Relaxed structures from a DFT study of these cases:
- a 2-atom Sn cluster on bare TiC(100)
- a single Sn adatom on bare TiC(100)
- a 3-atom Sn cluster on bare TiC(100)
- a 4-atom Sn cluster on bare TiC(100)
- a 5-atom Sn cluster on bare TiC(100)
- a 6-atom Sn cluster on bare TiC(100)

They can include metastable forms and reference structures, such as a clean host or a free molecule. Learned potentials proposed many of the starting structures, and made any amorphous part.

A slab (C52Sn3Ti52), relaxed in r2SCAN+rVV10 with the first 52 atoms held:
107
Lattice="11.0156 0 0 0 11.0156 0 0 0 25" pbc="T T F"
C 0 0 2
Ti 2.118 0.424 2
C 4.237 0.847 2
Ti 6.355 1.271 2
C 8.474 1.695 2
Ti 10.592 2.118 2
C 1.695 2.542 2
Ti 3.813 2.966 2
C 5.932 3.389 2
Ti 8.05 3.813 2
C 10.168 4.237 2
Ti 1.271 4.66 2
C 3.389 5.084 2
Ti 5.508 5.508 2
C 7.626 5.932 2
Ti 9.745 6.355 2
C 0.847 6.779 2
Ti 2.966 7.202 2
C 5.084 7.626 2
Ti 7.202 8.05 2
C 9.321 8.474 2
Ti 0.424 8.897 2
C 2.542 9.321 2
Ti 4.66 9.745 2
C 6.779 10.168 2
Ti 8.897 10.592 2
Ti 0 0 4.16
C 2.118 0.424 4.16
Ti 4.237 0.847 4.16
C 6.355 1.271 4.16
Ti 8.474 1.695 4.16
C 10.592 2.118 4.16
Ti 1.695 2.542 4.16
C 3.813 2.966 4.16
Ti 5.932 3.389 4.16
C 8.05 3.813 4.16
Ti 10.168 4.237 4.16
C 1.271 4.66 4.16
Ti 3.389 5.084 4.16
C 5.508 5.508 4.16
Ti 7.626 5.932 4.16
C 9.745 6.355 4.16
Ti 0.847 6.779 4.16
C 2.966 7.202 4.16
Ti 5.084 7.626 4.16
C 7.202 8.05 4.16
Ti 9.321 8.474 4.16
C 0.424 8.897 4.16
Ti 2.542 9.321 4.16
C 4.66 9.745 4.16
Ti 6.779 10.168 4.16
C 8.897 10.592 4.16
C 11.014 0 6.33
Ti 2.118 0.424 6.285
C 4.238 0.848 6.33
Ti 6.355 1.272 6.3
C 8.473 1.694 6.341
Ti 10.596 2.122 6.293
C 1.694 2.543 6.315
Ti 3.809 2.97 6.293
C 5.932 3.387 6.329
Ti 8.05 3.819 6.293
C 10.169 4.24 6.316
Ti 1.271 4.663 6.29
C 3.389 5.085 6.313
Ti 5.505 5.514 6.288
C 7.626 5.931 6.318
Ti 9.748 6.349 6.289
C 0.848 6.778 6.313
Ti 2.966 7.2 6.29
C 5.083 7.623 6.316
Ti 7.202 8.044 6.293
C 9.32 8.476 6.329
Ti 0.428 8.893 6.293
C 2.543 9.32 6.315
Ti 4.656 9.741 6.293
C 6.779 10.169 6.341
Ti 8.898 10.591 6.3
Ti 0.046 0.004 8.397
Ti 4.191 0.843 8.397
Ti 8.505 1.743 8.41
Ti 1.693 2.554 8.391
Ti 5.916 3.436 8.395
Ti 10.177 4.247 8.396
Ti 3.381 5.087 8.392
Ti 7.626 5.931 8.396
Ti 0.855 6.776 8.392
Ti 5.075 7.616 8.396
Ti 9.336 8.427 8.395
Ti 2.543 9.308 8.391
Ti 6.747 10.12 8.41
C 2.119 0.424 8.491
C 6.36 1.268 8.515
C 10.606 2.14 8.503
C 3.796 2.978 8.491
C 8.062 3.834 8.505
C 1.273 4.666 8.498
C 5.504 5.505 8.496
C 9.749 6.359 8.496
C 2.964 7.197 8.498
C 7.19 8.029 8.505
C 0.441 8.885 8.492
C 4.646 9.723 8.503
C 8.893 10.595 8.515
Sn 6.226 1.359 10.668
Sn 9.027 10.505 10.668
Sn 7.626 0.423 12.85

A slab (C52Sn3Ti52), relaxed in RPBE with the first 52 atoms held:
107
Lattice="11.0156 0 0 0 11.0156 0 0 0 25" pbc="T T F"
C 0 0 2
Ti 2.118 0.424 2
C 4.237 0.847 2
Ti 6.355 1.271 2
C 8.474 1.695 2
Ti 10.592 2.118 2
C 1.695 2.542 2
Ti 3.813 2.966 2
C 5.932 3.389 2
Ti 8.05 3.813 2
C 10.168 4.237 2
Ti 1.271 4.66 2
C 3.389 5.084 2
Ti 5.508 5.508 2
C 7.626 5.932 2
Ti 9.745 6.355 2
C 0.847 6.779 2
Ti 2.966 7.202 2
C 5.084 7.626 2
Ti 7.202 8.05 2
C 9.321 8.474 2
Ti 0.424 8.897 2
C 2.542 9.321 2
Ti 4.66 9.745 2
C 6.779 10.168 2
Ti 8.897 10.592 2
Ti 0 0 4.16
C 2.118 0.424 4.16
Ti 4.237 0.847 4.16
C 6.355 1.271 4.16
Ti 8.474 1.695 4.16
C 10.592 2.118 4.16
Ti 1.695 2.542 4.16
C 3.813 2.966 4.16
Ti 5.932 3.389 4.16
C 8.05 3.813 4.16
Ti 10.168 4.237 4.16
C 1.271 4.66 4.16
Ti 3.389 5.084 4.16
C 5.508 5.508 4.16
Ti 7.626 5.932 4.16
C 9.745 6.355 4.16
Ti 0.847 6.779 4.16
C 2.966 7.202 4.16
Ti 5.084 7.626 4.16
C 7.202 8.05 4.16
Ti 9.321 8.474 4.16
C 0.424 8.897 4.16
Ti 2.542 9.321 4.16
C 4.66 9.745 4.16
Ti 6.779 10.168 4.16
C 8.897 10.592 4.16
Ti 2.119 0.418 6.33
Ti 6.356 1.271 6.317
Ti 10.589 2.119 6.342
Ti 3.815 2.966 6.321
C 5.934 3.39 6.344
Ti 8.044 3.816 6.319
Ti 1.27 4.666 6.329
Ti 5.512 5.51 6.318
C 7.626 5.932 6.343
Ti 9.743 6.356 6.322
Ti 2.969 7.202 6.322
C 5.085 7.626 6.343
Ti 7.203 8.049 6.317
C 9.321 8.472 6.344
Ti 0.423 8.898 6.322
Ti 4.664 9.743 6.321
C 6.78 10.168 6.343
Ti 8.894 10.588 6.32
C 4.238 0.847 6.355
C 8.472 1.694 6.354
C 1.696 2.542 6.362
C 10.168 4.24 6.363
C 3.39 5.086 6.356
C 0.848 6.776 6.36
C 2.542 9.324 6.359
C 0.001 11.012 6.364
Ti 1.714 2.545 8.442
Ti 5.937 3.394 8.445
Ti 7.621 5.939 8.448
Ti 5.094 7.629 8.444
Ti 9.311 8.469 8.446
Ti 6.781 10.159 8.445
Ti 4.275 0.845 8.456
Ti 8.443 1.689 8.452
C 10.573 2.114 8.538
Ti 10.133 4.256 8.47
Ti 3.427 5.099 8.457
Ti 0.842 6.807 8.458
Ti 2.555 9.294 8.456
Ti 10.989 10.986 8.473
C 2.125 0.419 8.598
C 6.359 1.268 8.56
C 3.85 2.975 8.578
C 8.037 3.823 8.566
C 1.275 4.667 8.601
C 5.512 5.516 8.563
C 9.727 6.365 8.57
C 2.979 7.216 8.563
C 7.202 8.049 8.569
C 0.416 8.881 8.572
C 4.678 9.737 8.563
C 8.886 10.575 8.563
Sn 10.591 2.115 10.831
Sn 2.207 0.623 10.86
Sn 1.426 4.506 10.862

A slab (C52Sn3Ti52), relaxed in PBEsol with the first 52 atoms held:
107
Lattice="11.0156 0 0 0 11.0156 0 0 0 25" pbc="T T F"
C 0 0 2
Ti 2.118 0.424 2
C 4.237 0.847 2
Ti 6.355 1.271 2
C 8.474 1.695 2
Ti 10.592 2.118 2
C 1.695 2.542 2
Ti 3.813 2.966 2
C 5.932 3.389 2
Ti 8.05 3.813 2
C 10.168 4.237 2
Ti 1.271 4.66 2
C 3.389 5.084 2
Ti 5.508 5.508 2
C 7.626 5.932 2
Ti 9.745 6.355 2
C 0.847 6.779 2
Ti 2.966 7.202 2
C 5.084 7.626 2
Ti 7.202 8.05 2
C 9.321 8.474 2
Ti 0.424 8.897 2
C 2.542 9.321 2
Ti 4.66 9.745 2
C 6.779 10.168 2
Ti 8.897 10.592 2
Ti 0 0 4.16
C 2.118 0.424 4.16
Ti 4.237 0.847 4.16
C 6.355 1.271 4.16
Ti 8.474 1.695 4.16
C 10.592 2.118 4.16
Ti 1.695 2.542 4.16
C 3.813 2.966 4.16
Ti 5.932 3.389 4.16
C 8.05 3.813 4.16
Ti 10.168 4.237 4.16
C 1.271 4.66 4.16
Ti 3.389 5.084 4.16
C 5.508 5.508 4.16
Ti 7.626 5.932 4.16
C 9.745 6.355 4.16
Ti 0.847 6.779 4.16
C 2.966 7.202 4.16
Ti 5.084 7.626 4.16
C 7.202 8.05 4.16
Ti 9.321 8.474 4.16
C 0.424 8.897 4.16
Ti 2.542 9.321 4.16
C 4.66 9.745 4.16
Ti 6.779 10.168 4.16
C 8.897 10.592 4.16
Ti 2.12 0.416 6.281
C 4.24 0.847 6.301
Ti 6.357 1.27 6.27
C 8.471 1.694 6.301
Ti 10.588 2.118 6.288
C 1.697 2.543 6.299
Ti 3.817 2.967 6.273
C 5.935 3.39 6.293
Ti 8.043 3.816 6.272
C 10.166 4.24 6.306
Ti 1.27 4.668 6.281
C 3.391 5.087 6.301
Ti 5.513 5.51 6.271
C 7.625 5.932 6.291
Ti 9.742 6.357 6.274
C 0.848 6.777 6.307
Ti 2.969 7.203 6.274
C 5.085 7.627 6.291
Ti 7.203 8.049 6.27
C 9.321 8.472 6.292
Ti 0.422 8.897 6.275
C 2.543 9.323 6.306
Ti 4.664 9.742 6.274
C 6.78 10.168 6.291
Ti 8.893 10.588 6.272
C -0.001 11.011 6.308
Ti 1.715 2.546 8.33
Ti 4.274 0.846 8.36
Ti 8.445 1.689 8.358
C 10.576 2.115 8.419
Ti 5.938 3.394 8.352
Ti 10.134 4.256 8.369
Ti 3.426 5.098 8.361
Ti 7.621 5.938 8.353
Ti 0.841 6.805 8.364
Ti 5.093 7.629 8.35
Ti 9.311 8.469 8.351
Ti 2.554 9.295 8.362
Ti 6.781 10.16 8.351
Ti 10.99 10.987 8.372
C 2.123 0.42 8.466
C 6.36 1.268 8.453
C 3.85 2.975 8.469
C 8.038 3.823 8.459
C 1.273 4.665 8.468
C 5.513 5.515 8.455
C 9.727 6.364 8.462
C 2.978 7.215 8.458
C 7.201 8.049 8.46
C 0.416 8.881 8.464
C 4.678 9.737 8.458
C 8.887 10.576 8.457
Sn 10.637 2.125 10.65
Sn 2.202 0.643 10.676
Sn 1.432 4.485 10.678

A slab (C52Sn3Ti52), relaxed in RPBE with the first 52 atoms held:
107
Lattice="11.0156 0 0 0 11.0156 0 0 0 25" pbc="T T F"
C 0 0 2
Ti 2.118 0.424 2
C 4.237 0.847 2
Ti 6.355 1.271 2
C 8.474 1.695 2
Ti 10.592 2.118 2
C 1.695 2.542 2
Ti 3.813 2.966 2
C 5.932 3.389 2
Ti 8.05 3.813 2
C 10.168 4.237 2
Ti 1.271 4.66 2
C 3.389 5.084 2
Ti 5.508 5.508 2
C 7.626 5.932 2
Ti 9.745 6.355 2
C 0.847 6.779 2
Ti 2.966 7.202 2
C 5.084 7.626 2
Ti 7.202 8.05 2
C 9.321 8.474 2
Ti 0.424 8.897 2
C 2.542 9.321 2
Ti 4.66 9.745 2
C 6.779 10.168 2
Ti 8.897 10.592 2
Ti 0 0 4.16
C 2.118 0.424 4.16
Ti 4.237 0.847 4.16
C 6.355 1.271 4.16
Ti 8.474 1.695 4.16
C 10.592 2.118 4.16
Ti 1.695 2.542 4.16
C 3.813 2.966 4.16
Ti 5.932 3.389 4.16
C 8.05 3.813 4.16
Ti 10.168 4.237 4.16
C 1.271 4.66 4.16
Ti 3.389 5.084 4.16
C 5.508 5.508 4.16
Ti 7.626 5.932 4.16
C 9.745 6.355 4.16
Ti 0.847 6.779 4.16
C 2.966 7.202 4.16
Ti 5.084 7.626 4.16
C 7.202 8.05 4.16
Ti 9.321 8.474 4.16
C 0.424 8.897 4.16
Ti 2.542 9.321 4.16
C 4.66 9.745 4.16
Ti 6.779 10.168 4.16
C 8.897 10.592 4.16
Ti 2.118 0.424 6.313
Ti 6.356 1.272 6.33
Ti 10.596 2.122 6.322
C 1.693 2.544 6.343
Ti 3.809 2.97 6.32
Ti 8.05 3.818 6.322
C 10.169 4.24 6.343
Ti 1.271 4.663 6.316
C 3.389 5.085 6.341
Ti 5.505 5.514 6.316
C 7.626 5.931 6.346
Ti 9.747 6.349 6.316
C 0.848 6.778 6.341
Ti 2.966 7.2 6.316
C 5.083 7.623 6.343
Ti 7.202 8.045 6.322
Ti 0.428 8.893 6.32
C 2.543 9.319 6.343
Ti 4.657 9.741 6.322
Ti 8.897 10.591 6.33
C 11.014 0 6.36
C 4.238 0.847 6.36
C 8.473 1.693 6.373
C 5.932 3.386 6.359
C 9.32 8.477 6.359
C 6.78 10.169 6.373
Ti 1.694 2.554 8.443
Ti 5.917 3.434 8.45
Ti 10.177 4.246 8.448
Ti 3.382 5.088 8.444
Ti 7.626 5.931 8.448
Ti 0.855 6.775 8.444
Ti 5.075 7.617 8.448
Ti 9.335 8.428 8.45
Ti 2.543 9.308 8.443
Ti 0.044 0.003 8.451
Ti 4.192 0.845 8.451
Ti 8.504 1.741 8.47
Ti 6.748 10.122 8.47
C 2.118 0.424 8.564
C 6.358 1.269 8.6
C 10.606 2.141 8.576
C 3.794 2.979 8.562
C 8.063 3.835 8.579
C 1.273 4.666 8.571
C 5.503 5.505 8.568
C 9.749 6.358 8.568
C 2.964 7.197 8.571
C 7.19 8.028 8.579
C 0.442 8.885 8.562
C 4.646 9.722 8.576
C 8.894 10.594 8.6
Sn 6.208 1.37 10.802
Sn 9.045 10.494 10.802
Sn 7.626 0.423 13.042

A slab (C52Sn3Ti52), relaxed in PBEsol with the first 52 atoms held:
107
Lattice="11.0156 0 0 0 11.0156 0 0 0 25" pbc="T T F"
C 0 0 2
Ti 2.118 0.424 2
C 4.237 0.847 2
Ti 6.355 1.271 2
C 8.474 1.695 2
Ti 10.592 2.118 2
C 1.695 2.542 2
Ti 3.813 2.966 2
C 5.932 3.389 2
Ti 8.05 3.813 2
C 10.168 4.237 2
Ti 1.271 4.66 2
C 3.389 5.084 2
Ti 5.508 5.508 2
C 7.626 5.932 2
Ti 9.745 6.355 2
C 0.847 6.779 2
Ti 2.966 7.202 2
C 5.084 7.626 2
Ti 7.202 8.05 2
C 9.321 8.474 2
Ti 0.424 8.897 2
C 2.542 9.321 2
Ti 4.66 9.745 2
C 6.779 10.168 2
Ti 8.897 10.592 2
Ti 0 0 4.16
C 2.118 0.424 4.16
Ti 4.237 0.847 4.16
C 6.355 1.271 4.16
Ti 8.474 1.695 4.16
C 10.592 2.118 4.16
Ti 1.695 2.542 4.16
C 3.813 2.966 4.16
Ti 5.932 3.389 4.16
C 8.05 3.813 4.16
Ti 10.168 4.237 4.16
C 1.271 4.66 4.16
Ti 3.389 5.084 4.16
C 5.508 5.508 4.16
Ti 7.626 5.932 4.16
C 9.745 6.355 4.16
Ti 0.847 6.779 4.16
C 2.966 7.202 4.16
Ti 5.084 7.626 4.16
C 7.202 8.05 4.16
Ti 9.321 8.474 4.16
C 0.424 8.897 4.16
Ti 2.542 9.321 4.16
C 4.66 9.745 4.16
Ti 6.779 10.168 4.16
C 8.897 10.592 4.16
C 0 0 6.306
Ti 2.118 0.424 6.267
C 4.237 0.847 6.306
Ti 6.355 1.272 6.279
C 8.474 1.695 6.314
Ti 10.597 2.122 6.274
C 1.694 2.544 6.291
Ti 3.808 2.971 6.273
C 5.932 3.387 6.305
Ti 8.051 3.819 6.274
C 10.169 4.241 6.291
Ti 1.271 4.663 6.27
C 3.389 5.085 6.289
Ti 5.505 5.514 6.269
C 7.626 5.931 6.293
Ti 9.748 6.349 6.269
C 0.848 6.778 6.289
Ti 2.965 7.2 6.27
C 5.083 7.622 6.291
Ti 7.202 8.044 6.274
C 9.321 8.476 6.305
Ti 0.428 8.892 6.273
C 2.543 9.319 6.291
Ti 4.656 9.741 6.274
C 6.778 10.168 6.314
Ti 8.897 10.591 6.279
Ti 1.694 2.554 8.348
Ti 3.382 5.088 8.349
Ti 0.854 6.775 8.349
Ti 2.542 9.309 8.348
Ti 0.043 0.003 8.357
Ti 4.194 0.844 8.357
Ti 8.504 1.74 8.369
Ti 5.918 3.434 8.355
Ti 10.177 4.245 8.353
Ti 7.626 5.931 8.352
Ti 5.075 7.617 8.353
Ti 9.334 8.429 8.355
Ti 6.748 10.123 8.37
C 2.118 0.424 8.454
C 6.361 1.267 8.453
C 10.607 2.142 8.466
C 3.795 2.979 8.456
C 8.063 3.836 8.468
C 1.273 4.667 8.461
C 5.503 5.505 8.458
C 9.749 6.358 8.458
C 2.964 7.197 8.461
C 7.189 8.027 8.468
C 0.442 8.884 8.456
C 4.645 9.721 8.466
C 8.891 10.596 8.453
Sn 6.225 1.36 10.601
Sn 9.028 10.504 10.601
Sn 7.625 0.423 12.782

A slab (C52Sn4Ti52), relaxed in r2SCAN+rVV10 with the first 52 atoms held:
108
Lattice="11.0156 0 0 0 11.0156 0 0 0 25" pbc="T T F"
C 0 0 2
Ti 2.118 0.424 2
C 4.237 0.847 2
Ti 6.355 1.271 2
C 8.474 1.695 2
Ti 10.592 2.118 2
C 1.695 2.542 2
Ti 3.813 2.966 2
C 5.932 3.389 2
Ti 8.05 3.813 2
C 10.168 4.237 2
Ti 1.271 4.66 2
C 3.389 5.084 2
Ti 5.508 5.508 2
C 7.626 5.932 2
Ti 9.745 6.355 2
C 0.847 6.779 2
Ti 2.966 7.202 2
C 5.084 7.626 2
Ti 7.202 8.05 2
C 9.321 8.474 2
Ti 0.424 8.897 2
C 2.542 9.321 2
Ti 4.66 9.745 2
C 6.779 10.168 2
Ti 8.897 10.592 2
Ti 0 0 4.16
C 2.118 0.424 4.16
Ti 4.237 0.847 4.16
C 6.355 1.271 4.16
Ti 8.474 1.695 4.16
C 10.592 2.118 4.16
Ti 1.695 2.542 4.16
C 3.813 2.966 4.16
Ti 5.932 3.389 4.16
C 8.05 3.813 4.16
Ti 10.168 4.237 4.16
C 1.271 4.66 4.16
Ti 3.389 5.084 4.16
C 5.508 5.508 4.16
Ti 7.626 5.932 4.16
C 9.745 6.355 4.16
Ti 0.847 6.779 4.16
C 2.966 7.202 4.16
Ti 5.084 7.626 4.16
C 7.202 8.05 4.16
Ti 9.321 8.474 4.16
C 0.424 8.897 4.16
Ti 2.542 9.321 4.16
C 4.66 9.745 4.16
Ti 6.779 10.168 4.16
C 8.897 10.592 4.16
Ti 2.118 0.422 6.313
C 4.24 0.847 6.332
Ti 6.358 1.269 6.293
C 8.473 1.694 6.329
Ti 10.59 2.119 6.313
C 1.695 2.542 6.329
Ti 3.815 2.965 6.313
C 5.933 3.39 6.329
Ti 8.047 3.816 6.293
C 10.165 4.237 6.332
Ti 1.272 4.662 6.313
C 3.39 5.087 6.332
Ti 5.513 5.512 6.292
C 7.625 5.932 6.314
Ti 9.74 6.36 6.292
C 0.846 6.78 6.329
Ti 2.968 7.205 6.293
C 5.085 7.627 6.314
Ti 7.202 8.05 6.289
C 9.32 8.472 6.314
Ti 0.421 8.894 6.293
C 2.543 9.32 6.329
Ti 4.665 9.739 6.292
C 6.78 10.168 6.314
Ti 8.892 10.588 6.292
C 0 11.012 6.333
Ti 4.276 0.82 8.403
Ti 8.444 1.683 8.405
Ti 1.695 2.542 8.408
Ti 5.96 3.401 8.405
Ti 10.129 4.264 8.403
Ti 3.417 5.124 8.403
Ti 7.62 5.944 8.392
Ti 0.836 6.808 8.405
Ti 5.096 7.632 8.392
Ti 9.309 8.467 8.392
Ti 2.553 9.292 8.405
Ti 6.785 10.156 8.392
Ti 10.988 10.976 8.403
C 2.124 0.406 8.484
C 6.371 1.258 8.491
C 10.574 2.113 8.484
C 3.831 2.971 8.484
C 8.034 3.826 8.491
C 1.265 4.678 8.484
C 5.517 5.529 8.492
C 9.724 6.364 8.492
C 2.978 7.218 8.491
C 7.203 8.05 8.497
C 0.411 8.881 8.492
C 4.681 9.736 8.492
C 8.888 10.571 8.492
Sn 2.125 0.413 10.725
Sn 10.579 2.11 10.724
Sn 3.826 2.973 10.724
Sn 1.264 4.671 10.725

A slab (C52Sn4Ti52), relaxed in r2SCAN+rVV10 with the first 52 atoms held:
108
Lattice="11.0156 0 0 0 11.0156 0 0 0 25" pbc="T T F"
C 0 0 2
Ti 2.118 0.424 2
C 4.237 0.847 2
Ti 6.355 1.271 2
C 8.474 1.695 2
Ti 10.592 2.118 2
C 1.695 2.542 2
Ti 3.813 2.966 2
C 5.932 3.389 2
Ti 8.05 3.813 2
C 10.168 4.237 2
Ti 1.271 4.66 2
C 3.389 5.084 2
Ti 5.508 5.508 2
C 7.626 5.932 2
Ti 9.745 6.355 2
C 0.847 6.779 2
Ti 2.966 7.202 2
C 5.084 7.626 2
Ti 7.202 8.05 2
C 9.321 8.474 2
Ti 0.424 8.897 2
C 2.542 9.321 2
Ti 4.66 9.745 2
C 6.779 10.168 2
Ti 8.897 10.592 2
Ti 0 0 4.16
C 2.118 0.424 4.16
Ti 4.237 0.847 4.16
C 6.355 1.271 4.16
Ti 8.474 1.695 4.16
C 10.592 2.118 4.16
Ti 1.695 2.542 4.16
C 3.813 2.966 4.16
Ti 5.932 3.389 4.16
C 8.05 3.813 4.16
Ti 10.168 4.237 4.16
C 1.271 4.66 4.16
Ti 3.389 5.084 4.16
C 5.508 5.508 4.16
Ti 7.626 5.932 4.16
C 9.745 6.355 4.16
Ti 0.847 6.779 4.16
C 2.966 7.202 4.16
Ti 5.084 7.626 4.16
C 7.202 8.05 4.16
Ti 9.321 8.474 4.16
C 0.424 8.897 4.16
Ti 2.542 9.321 4.16
C 4.66 9.745 4.16
Ti 6.779 10.168 4.16
C 8.897 10.592 4.16
Ti 2.114 0.421 6.298
C 4.227 0.85 6.309
Ti 6.352 1.284 6.292
C 8.473 1.698 6.329
Ti 10.592 2.119 6.3
C 1.694 2.538 6.311
Ti 3.814 2.962 6.287
C 5.934 3.391 6.313
Ti 8.056 3.821 6.301
C 10.171 4.242 6.33
Ti 1.279 4.646 6.285
C 3.398 5.079 6.308
Ti 5.51 5.506 6.295
C 7.637 5.935 6.343
Ti 9.754 6.359 6.299
C 0.849 6.778 6.303
Ti 2.974 7.199 6.285
C 5.087 7.627 6.322
Ti 7.189 8.053 6.311
C 9.32 8.475 6.339
Ti 0.421 8.887 6.3
C 2.532 9.315 6.329
Ti 4.65 9.744 6.291
C 6.769 10.174 6.326
Ti 8.89 10.605 6.313
C 11.012 11.009 6.344
Ti 0.021 0.017 8.419
Ti 4.219 0.859 8.385
Ti 8.464 1.741 8.425
Ti 1.7 2.54 8.392
Ti 5.923 3.393 8.392
Ti 10.19 4.228 8.409
Ti 3.408 5.063 8.383
Ti 7.623 5.905 8.419
Ti 0.925 6.719 8.363
Ti 5.048 7.615 8.417
Ti 9.277 8.5 8.404
Ti 2.548 9.318 8.405
Ti 6.709 10.216 8.394
C 2.114 0.426 8.498
C 6.322 1.288 8.482
C 10.605 2.134 8.505
C 3.811 2.964 8.494
C 8.05 3.814 8.499
C 1.298 4.641 8.47
C 5.51 5.49 8.496
C 2.992 7.183 8.47
C 7.206 8.049 8.5
C 4.627 9.763 8.482
C 8.898 10.591 8.499
C 9.766 6.355 8.617
C 0.427 8.885 8.618
Sn 10.841 7.534 10.625
Sn 6.777 8.202 10.702
Sn 8.588 10.928 10.698
Sn 9.036 8.674 12.487

A slab (C52Sn4Ti52), relaxed in r2SCAN+rVV10 with the first 52 atoms held:
108
Lattice="11.0156 0 0 0 11.0156 0 0 0 25" pbc="T T F"
C 0 0 2
Ti 2.118 0.424 2
C 4.237 0.847 2
Ti 6.355 1.271 2
C 8.474 1.695 2
Ti 10.592 2.118 2
C 1.695 2.542 2
Ti 3.813 2.966 2
C 5.932 3.389 2
Ti 8.05 3.813 2
C 10.168 4.237 2
Ti 1.271 4.66 2
C 3.389 5.084 2
Ti 5.508 5.508 2
C 7.626 5.932 2
Ti 9.745 6.355 2
C 0.847 6.779 2
Ti 2.966 7.202 2
C 5.084 7.626 2
Ti 7.202 8.05 2
C 9.321 8.474 2
Ti 0.424 8.897 2
C 2.542 9.321 2
Ti 4.66 9.745 2
C 6.779 10.168 2
Ti 8.897 10.592 2
Ti 0 0 4.16
C 2.118 0.424 4.16
Ti 4.237 0.847 4.16
C 6.355 1.271 4.16
Ti 8.474 1.695 4.16
C 10.592 2.118 4.16
Ti 1.695 2.542 4.16
C 3.813 2.966 4.16
Ti 5.932 3.389 4.16
C 8.05 3.813 4.16
Ti 10.168 4.237 4.16
C 1.271 4.66 4.16
Ti 3.389 5.084 4.16
C 5.508 5.508 4.16
Ti 7.626 5.932 4.16
C 9.745 6.355 4.16
Ti 0.847 6.779 4.16
C 2.966 7.202 4.16
Ti 5.084 7.626 4.16
C 7.202 8.05 4.16
Ti 9.321 8.474 4.16
C 0.424 8.897 4.16
Ti 2.542 9.321 4.16
C 4.66 9.745 4.16
Ti 6.779 10.168 4.16
C 8.897 10.592 4.16
Ti 2.114 0.433 6.298
C 4.231 0.85 6.331
Ti 6.353 1.271 6.298
C 8.479 1.691 6.343
Ti 10.601 2.115 6.298
C 1.695 2.542 6.306
Ti 3.827 2.973 6.286
C 5.935 3.389 6.311
Ti 8.052 3.811 6.297
C 10.174 4.227 6.33
Ti 1.275 4.669 6.285
C 3.394 5.093 6.309
Ti 5.512 5.508 6.287
C 7.624 5.923 6.31
Ti 9.745 6.343 6.291
C 0.848 6.781 6.321
Ti 2.967 7.203 6.295
C 5.085 7.629 6.313
Ti 7.188 8.046 6.291
C 9.316 8.464 6.329
Ti 0.424 8.883 6.307
C 2.539 9.331 6.343
Ti 4.655 9.75 6.299
C 6.775 10.169 6.327
Ti 8.882 10.587 6.309
C 11.013 11.013 6.338
Ti 4.245 0.869 8.411
Ti 8.455 1.722 8.413
Ti 1.751 2.617 8.364
Ti 5.934 3.396 8.391
Ti 10.171 4.242 8.407
Ti 3.411 5.101 8.384
Ti 7.617 5.916 8.387
Ti 0.86 6.741 8.42
Ti 5.082 7.618 8.392
Ti 9.276 8.408 8.383
Ti 2.574 9.318 8.414
Ti 6.732 10.159 8.427
Ti 10.984 10.966 8.398
C 6.338 1.288 8.506
C 3.829 2.992 8.472
C 8.047 3.809 8.497
C 1.29 4.682 8.473
C 5.51 5.507 8.495
C 9.728 6.325 8.487
C 2.988 7.205 8.496
C 7.191 8.02 8.488
C 0.417 8.897 8.507
C 4.658 9.745 8.498
C 8.897 10.585 8.507
C 2.116 0.44 8.622
C 10.601 2.119 8.621
Sn 0.93 1.462 10.619
Sn 0.382 8.437 10.703
Sn 8.485 10.372 10.703
Sn 10.771 10.652 12.457
